bare Mo(211) following sulfur adsorption, 6.2 × 10¹⁴ cm⁻² S added, reaction S(g) → S(surface), simulation cell with a 0.97 nm² cross-section parallel to the surface by r²SCAN+rVV10 (remark: this method missed its lab check; r2SCAN+rVV10's magnetism here may be an artefact) -> average ΔE of reaction over the coverage range from zero to the present coverage -6.13 eV
substitutional nitrogen (N_O) with additional hydrogen near the a-HfO₂/a-In₂O₃ heterointerface, z = 2.3 Å into amorphous In₂O₃, with z = 0 at interface 1 by DFT-r2SCAN (remark: one site in one model; the passivant doesn't stay bonded at the defect; its depth differs with its charge; not checked against measurements) -> binding energy of H relative to a free H atom (positive if bound), charge state 0 before and after binding 4.44 eV
amorphous As2Se3, one CH4 molecule, at one cell's bottleneck, in a ring of 6 As and 5 Se atoms, centred 2.08 Å from the nearest atom of the undisturbed glass, closest contact H to As 2.60 Å by transition-state theory on r²SCAN+rVV10 (remark: not checked against measurements; a learned potential made the glass; one of the path's saddles is unconfirmed, so the barrier may be too low; a lower path may be missing; uncertain by an order of magnitude or more; a real film may be far more permeable) -> log₁₀[P/(mol m⁻¹ s⁻¹ Pa⁻¹)] (that cell, dilute gas, 25 °C) -37.4, log₁₀[P/(mol m⁻¹ s⁻¹ Pa⁻¹)] (that cell, dilute gas, 200 °C) -29.2, log₁₀[P/(mol m⁻¹ s⁻¹ Pa⁻¹)] (that cell, dilute gas, 400 °C) -24.9
reaction SiH2I2* → SiHI2* + H* on Si-terminated MnP-type RhSi(011) (axes b < a < c) precovered with 4.4 CH2CHCH2 per nm², 1.58 nm² of surface per periodic cell by harmonic transition-state theory on RPBE//rev-vdW-DF2 (remark: the layer rearranges into a higher form than its reference, and a lower one may exist; the barrier may be too low, as DFT didn't follow the whole path) -> log10 of the reverse rate coefficient in s⁻¹ per surface site at 300 °C, for unit coverages of the reacting species -1.8
amorphous In-Zn oxide (In:Zn = 1:3), Zn atom (bonded to 5 O; 3.96 Å from the defect) at interstitial H (charge +1; as a hydroxyl; nearest metals Zn at 2.4 Å, Zn at 2.4 Å, Zn at 2.5 Å, Zn at 2.5 Å and In at 3.0 Å) by DFT-r2SCAN (remark: such values missed their lab check; a learned potential made the glass; includes a lasting rearrangement of the glass) -> ⁶⁷Zn NQCC (C_Q) 27.9 MHz, asymmetry ηQ of the quadrupole coupling tensor 0.32
rhombohedral LAO, H-Sr pair (Hᵢ–Sr_La), most favourable atomic arrangement for each defect charge by DFT-r2SCAN (remark: the pair may not be bound; not checked against measurements) -> (2-/0) charge transition level above the VBM 3.63 eV
Mg at the fcc Cu Σ27(115)[11̄0] symmetric tilt grain boundary, most energetically favourable site, 1 impurity atom per 1.00 nm² by DFT-r2SCAN -> d_min(Mg-Cu) at the Mg solute 2.58 Å, Bader charge of the magnesium solute 1.59 e, Voronoi cell volume of the Mg solute 13.6 Å3
hydroxylated β-Ga2O3(010), with 5.8 terminal OH and 5.8 bridging OH per nm², O atom (in C2F3O2; bonded to C, and to Ga of the surface; one of 2 alike) of the adsorbed product of the step OH* + CF3COOH → O2CCF3* + H2O, coverage 0.73 per nm² by HSE06 ΔSCF on r²SCAN+rVV10 geometries (remark: not checked against measurements; the product may have lower forms) -> O 1s core-level shift (CLS) from the line of O bound to C in gas-phase CF₃COOH -1.96 eV
the gas-phase dissociative electron attachment e⁻ + Ir(acac) → Ir⁻ + acac, acac: acetylacetonato by CCSD(T)//ωB97X-D3(BJ) (remark: not checked against measurements; some of this molecule's thresholds have a large triples correction) -> thermochemical onset at 0 K 1.64 eV
monoclinic ZrO2 [P21/c], Ta on Zr's site next to a vacancy of O, charge 0, spin 1/2, on the O site with 4 Zr at a mean 2.21 Å, about C1 symmetry, nucleus: Zr with 7 O at 2.04 to 2.27 Å, 3.58 Å from the atom with the most spin by r²SCAN on HSE06 geometries (remark: hardly checked against measurements for such a metal; the isotropic part is numerically unsure by about 3 MHz; the isotropic part lacks core polarization; in a test radical the isotropic part was over 25% off the all-electron value) -> isotropic hyperfine parameter a for zirconium-91 -4.46 MHz
amorphous phase of In-Ga-Zn-O with 3:1:1 cation stoichiometry, O atom (of a hydroxyl; neighbours In at 2.27 Å (which has 5 O), In at 2.28 Å (5 O), In at 2.29 Å (6 O); H at 0.967 Å; 0.97 Å from the defect) at interstitial H (charge +1; as a hydroxyl; nearest metals In at 2.5 Å, Ga at 2.6 Å, In at 2.7 Å, In at 2.7 Å and In at 2.7 Å), spectral broadening 1 eV, measured ZnO peak used as the energy calibration standard by LAK with a full core hole on r²SCAN geometries (remark: such values missed their lab check; a learned potential made the glass) -> oxygen K-edge photoabsorption onset (defined by σ reaching 0.25 Mb) 532.98 eV, intensity-weighted mean energy of the O K-edge absorption (528–548 eV) 539.21 eV, position of the 1st of 3 absorption peaks at the O K edge 534.7 eV, energy of the 2nd of 3 peaks in the O K-edge XANES 538.9 eV, oxygen K-edge NEXAFS peak position (3rd peak out of 3) 542.9 eV
niobium nitride Nb₄N₃ [I4/mmm], Ir incorporated on the Nb sublattice (IrNb), most stable of the symmetry-inequivalent sites, chemical-potential limits from the pure elements or the onset of spontaneous vacancies, other compounds neglected by RPBE on r²SCAN geometries (remark: not checked against measurements) -> solution energy of Ir under Nb-rich conditions, relative to bulk Ir 3.00 eV, solution energy of Ir under N-rich conditions, relative to bulk Ir 1.63 eV
amorphous In-Ga-Zn oxide (In:Ga:Zn = 5:1:6), O atom (bonded to 1 Ga and 3 Zn; 3.00 Å from the defect) at an O vacancy (charge 0; the missing O was bonded to 2 In and 1 Ga; nearest metals In at 1.6 Å, Ga at 1.7 Å, In at 2.4 Å, Zn at 3.3 Å and In at 3.6 Å) by HSE06 on r²SCAN geometries (remark: such values missed their lab check; a learned potential made the glass; it may ionize in a larger cell; the sign means little, as η is near 1) -> ¹⁷O quadrupole coupling C_Q (eQV_zz/h) 2.55 MHz
HfZrO₄ (HZO) [Pc], H-W pair (Hᵢ–W_Hf), total magnetic moment 1 μB for q = -2 and 0 μB for q = -3, metastable configuration at q = -3 by DFT-r2SCAN (remark: the host also self-traps holes; such values missed their lab check) -> emission FWHM at 0 K for hole capture in charge state -3 0.44 eV
Ge(100)-(2×1):H with one H per dimer atom, etch step F2(g) → F (on a further Ge and a further Ge) + F (on the site's neighbour Ge), with the surface's Ge-Ge parted (the first reaction of F2 near the Ge-Ge back bond of (*Ge)2(*GeH)GeF), computational cell spanning 1.28 nm² in the surface plane by HSE06-D3(BJ)//r²SCAN+rVV10 (remark: its k-points omit Γ, so the gap may be too wide) -> calculated gap between the highest occupied and lowest unoccupied levels of the thin slab before reaction, including surface states 1.75 eV, slab HOMO energy vs. vacuum before the reaction step -5.41 eV, E_LUMO (slab, before reaction, vs. vacuum) -3.66 eV, calculated gap between the highest occupied and lowest unoccupied levels of the thin slab with adsorbed products, including surface states 1.47 eV
substitutional Ti on the Ni site in amorphous Ni₆₀Nb₄₀, average over sites by PBEsol on r²SCAN geometries (remark: not checked against measurements; a learned potential made the glass; only 2 sites gave a value) -> E_sub (vs. bulk Ti and bulk Ni) 0.52 eV
amorphous indium-gallium oxide (1:2 In:Ga), Ga atom (bonded to 4 O; to 5 O without the defect; 3.98 Å from the defect) at an O vacancy (charge 0; the missing O was bonded to 1 In and 2 Ga; nearest metals Ga at 1.7 Å, In at 1.8 Å, Ga at 2.4 Å, Ga at 3.4 Å and Ga at 3.4 Å) by DFT-r2SCAN (remark: not checked against measurements; a learned potential made the glass; it may ionize in a larger cell; with the core hole its sign may differ) -> initial-state Ga 1s binding energy relative to the average for gallium in the defect-free film 0.11 eV, initial-state Ga 1s core-level binding energy shift relative to the same atom in the defect-free structure 0.16 eV
Si (silicon), Te-Sn pair (TeSi–SnSi), charge +1, spin 1/2, about C3v symmetry, nucleus: Si with 4 Si at 2.35 to 2.36 Å, 4.47 Å from the atom with the most spin, mean of 3 alike by DFT-HSE06 (remark: probably depends on the cell's size; the isotropic part lacks core polarization) -> ²⁹Si HFC Axx (principal value of smallest magnitude) -16.9 MHz, ²⁹Si hyperfine parameter A2 (principal values ordered by magnitude) -17.1 MHz, largest-magnitude principal component of A(²⁹Si) -17.2 MHz
surface reaction Si₃H₈(ads) → SiH₃SiHSiH₃(ads) + H(ads) on Ni/Si-terminated NiSi(111) initially covered with PF₃ at 2.6 per nm², 1.16 nm² of surface per periodic cell by harmonic transition-state theory on optB88-vdW//rev-vdW-DF2 (remark: the same calculation in rev-vdW-DF2 missed its lab check on clean surfaces' barriers) -> log10 of the reverse rate coefficient in s⁻¹ per surface site at 300 °C, for unit coverages of the reacting species -0.3
bare GaAs(110), etch step (*As)2(*AsH)GaCl → the surface without it + GaCl(g) (GaCl leaving; once the site has reacted with 1 HCl), 1.35 nm² cell by r²SCAN+rVV10 (remark: not checked against measurements) -> energy of reaction to form the isolated products 2.89 eV, energy required to desorb the volatile reaction product 1.17 eV
interstitial H in amorphous In-Hf-Zn-O with an In:Hf:Zn atomic ratio of 3:1:2, structure 3, 145 atoms per cell, EF = EC, μ = ½E(H₂) by DFT-r2SCAN (remark: a learned potential made the glass; not checked against measurements) -> formation energy at the most stable site in charge state +1 -1.05 eV, formation energy of the charge -1 defect at its most stable site, with only hydrides counted in the -1 state 0.60 eV
HfSiO4 [I41/amd], Bi on Hf's site, charge 0, spin 1/2, about D2d symmetry, nucleus: Si with 4 O at 1.62 to 1.63 Å, 3.67 Å from the atom with the most spin, mean of 4 alike by DFT-HSE06 (remark: the isotropic part lacks core polarization) -> ²⁹Si HFC Axx (principal value of smallest magnitude) -4.84 MHz, ²⁹Si hyperfine parameter A2 (principal values ordered by magnitude) -4.87 MHz, largest-magnitude principal component of A(²⁹Si) -9.09 MHz
baddeleyite-type hafnia, Zr-Ca pair (ZrHf–CaHf), charge -1, spin 1/2, about C1 symmetry, nucleus: Hf with 7 O at 1.97 to 2.27 Å, 2.12 Å from the atom with the most spin by DFT-HSE06 (remark: this charge is never the stable one) -> atomic spin population (Voronoi partitioning) -0.012 electrons, spin-up minus spin-down s occupation in the atom's PAW sphere -0.001 electrons, d-orbital spin population in the atom's PAW sphere -0.012 electrons
Al8SbAs7 [F-43m], interstitial Fe, an ordered alloy by r²SCAN with HSE06 band edges (remark: a lower state may be missing; less sure for a partly filled d or f shell; a charge may not be stable) -> (1+/2+) charge transition level above the VBM 0.14 eV, (1+/2+) charge transition level below the CBM 1.52 eV
intermediate in the aqueous cleavage of the Si-O bond of Si(OH)3-OH by water (helped by NH4⁺), 3 further explicit waters, etchant at 1 mol/L, associative path; at this point: adduct by B3LYP-D4/C-PCM -> internuclear distance of the scissile Si–O bond to the leaving group 1.822 Å
amorphous gallium-zinc oxide (1:1 Ga:Zn), O atom (bonded to 2 Ga and 1 Zn at 1.82 to 2.02 Å), pristine, quenched model 7 by r²SCAN with semicore states (remark: such values missed their lab check; a learned potential made the glass) -> ¹⁷O quadrupole coupling C_Q (eQV_zz/h) 4.92 MHz
Si-Si bond of SiF₂-Si on an edge of an H-terminated ten-atom silicon cluster (a (100) surface model), oxidized by H₂O₂ in the presence of HCl in water, 3 extra explicit H2O, preassociated etchant at 1 mol/L, multistep oxidation by r²SCAN-D4/SMD//B3LYP-D4 (remark: this method missed its lab check; in ωB97M-V/SMD it lies below a neighboring minimum, so is no barrier from that side) -> activation free energy ΔG‡ from the isolated reactants to TS1 at 25 °C (H transfer with formation of the Si-O bond) 47.1 kJ/mol
InGaZnO4 (R3m) with Y on 11.1% of the Ga sites (1.4×10²¹ cm⁻³), crystal with Ga and Zn in separate layers, periodic array of neutral dopants, at the undoped r2SCAN lattice, no spin-orbit coupling by DFT-r2SCAN (remark: not checked against measurements) -> energy shift of the top of the valence band on doping, with the cores of the host atoms lined up 0.017 eV, retained spectral weight at the valence band maximum (VBM) 97 %, yttrium character of the valence band edge 0.3 %, ΔE_CBM (doped minus undoped, host cores aligned) 0.131 eV, band-unfolding weight of the CBM state 93 %, Y character of the CBM 1.3 %
initially bare Ru(10-10), after adsorbing 1.1 S per nm², reaction S(g) → S(surface), 0.92 nm² cell by rev-vdW-DF2//r²SCAN+rVV10 (remark: r2SCAN+rVV10 missed its lab check; r2SCAN+rVV10's magnetism here may be an artefact) -> average ΔE of reaction over the coverage range from zero to the present coverage -6.06 eV
substitutional Cl at the O site in a-InGaZnO with In:Ga:Zn = 1:4:1, average over sites by DD-PBE0 (remark: a learned potential made the glass; not checked against measurements; a lower hop is often missed; one hop doesn't show how mobile it is) -> minimum migration barrier for a single Cl hop in the +1 charge state 1.80 eV
CaF2 [Fm-3m], interstitial Cr by r²SCAN with HSE06 band edges (remark: a lower state may be missing; less sure for a partly filled d or f shell; the host's gap may be too narrow) -> (1-/1+) charge transition level above the VBM 8.22 eV, (1-/1+) charge transition level below the CBM 1.22 eV, (3-/1-) charge transition level above the VBM 8.76 eV, (3-/1-) charge transition level below the CBM 0.69 eV
abstraction SiH(CH₃)₃(g) + CF₃(g) → Si(CH₃)₃(g) + CHF₃(g) by PBE0-D3(BJ)//ωB97X-D3(BJ) -> H(products) − H(reactants) at 298 K -50.2 kJ/mol